1. Hf<sub>2</sub>S (P-3m1): PET-MAD-S 1.6 (machine-learned potential) incompressibility 121 GPa